When Ni replacing Fe (site 2 of 2) in Pt₃CoFe₂ in P4/mmm (25% Ni) is calculated with v2-sregTM, the DOS within ~0.4 eV of EF is 0.887 states/eV per atom, the spin polarization around the Fermi energy is -48.17 %, the net spin magnetic moment per cell is 15.49 Bohr magnetons and the maximum spin magnetic moment on a single atom is 3.005 Bohr magnetons.
When a neutral Cd-site vacancy in Zn₄CdMgS₆ in R3 (48-atom cell, from the pure elements) is calculated with DFT-PBEsol (remark: doubtful), the formation enthalpy is 4.0 eV.
When Te replacing Sb (site 1 of 3) in In₇P₂As₂Sb₃ in P1 (1 in 6) is calculated with DFT-PBEsol, the computed HOMO-LUMO energy gap ΔEHL is 0.000 eV.
We ran DFT-PBEsol on ordered Cd₀.₂Hg₀.₂Zn₀.₆Se in Imm2 and found that its CBM effective mass is 0.05 mₑ.
When the (001) face of SrHN in Cmcm (13.6 Å film) is calculated with DFT-PBEsol, the specific surface energy is 0.3 J/m^2.
We ran DFT-HSE06 on the (110) face of CrMoV₂ in P4/mmm (4.2 Å film) and found that its DOS within ~0.2 eV of EF is 0.902 states/eV per atom.
We ran vdW-DF-cx on Y2OIBr in C2/m (remark: doubtful: it includes the strain energy of another functional's geometry) and found that its alloy formation enthalpy from the C2/m parent compounds Y₂OBr₂ and Y₂OI₂ is 2.363 meV/atom.
When GaMn₈Ge₃ in Amm2 is calculated with optPBE-vdW (remark: doubtful: it includes the strain energy of another functional's geometry), the alloy formation enthalpy from the I4/mmm parent compounds Mn₂Ge and Mn₂Ga is 9.107 meV/atom.
When the (11-20) face of Sn₂NiPd in P-3m1 (8.0 Å film) is calculated with DFT-r2SCAN, the DOS within ~0.2 eV of EF is 0.599 states/eV per atom.
We ran DFT-r2SCAN on the (10-10) surface of ScPd6Sn2 in P-62m (19.4 Å film) and found that its specific surface energy is 1.2 J/m^2.
We ran DFT-HSE06 on Br substituting for O (site 1 of 4) in Ba2TiO4 in P21/c (1 in 16) and found that its computed widest DOS gap near the Fermi level EF is 3.134 eV, its computed HOMO-LUMO energy gap ΔEHL is 2.140 eV, its net spin magnetic moment per cell is 1 Bohr magnetons and its maximum spin magnetic moment on a single atom is 0.469 Bohr magnetons.
When RuFe₃Be₄Si₄ in Imm2 is calculated with DFT-r2SCAN (remark: doubtful: the gap is so narrow that the bands may be inverted), the CBM effective mass is 1.28 mₑ.
When In₄Ir₂Y₃ in P-6 is calculated with DFT-HSE06, the ΔEf is -0.8 eV per atom.
We ran DFT-r2SCAN on Cd replacing Zn in ZnCo₂Y₂ in P4/mbm (1 in 6) (remark: doubtful: the cells may be in different spin or electronic states, so their differences needn't come from the stated change) and found that its lattice parameter a is 7.025 Å, its c is 3.920 Å and its change in cell volume per atom is 5.958 %.
We ran MS1 on TiNbRu6 in P4/mmm and found that its DOS within ~0.4 eV of EF is 1.141 states/eV per atom.
When H replacing O (site 5 of 5) in y-Y₂Si₂O₇ (1 in 28) is calculated with DFT-r2SCAN, the substitution energy E_sub is 6.9 eV.
When Hf₆CO₂ in P-31m is calculated with DFT-PBEsol, the computed band gap Eg is 0.0 eV.
We ran DFT-HSE06 on the (10-10) face of Hf₆Sb₂As in P-62m (19.4 Å film) and found that its computed band gap Eg is 0.0 eV.
When Pd₄Ru₂Os in C2/m is calculated with DFT-PBEsol, the bulk modulus B0 is 266 GPa.
When the (100) face of ordered CdSn₀.₅Si₀.₅P₂ in I-4 (11.5 Å film) is calculated with DFT (LDA), the computed direct gap Eg,dir is 0.856 eV.
We ran DFT-r2SCAN on vanadium replacing Cd (site 1 of 3) in Cd₃Mg₃Se₂Te₄ in P3m1 (1 in 9) and found that its net spin magnetic moment per cell is 3.001 Bohr magnetons and its maximum spin magnetic moment on a single atom is 2.551 Bohr magnetons.
When ordered Mg₀.₆Cd₀.₂Hg₀.₂Se₀.₂Te₀.₈ in P1 is calculated with DFT-PBEsol, the CBM effective mass is 0.12 mₑ.
When the (10-11) face of Al₄Pt₂Co in R-3m (10.7 Å film) is calculated with r2SCAN+rVV10, the work function is 4.2 eV.
We ran DFT-PBEsol on the (10-10) face of Zn₂IrSr in P6₃/mmc (3.7 Å film) and found that its specific surface energy is 1.1 J/m^2.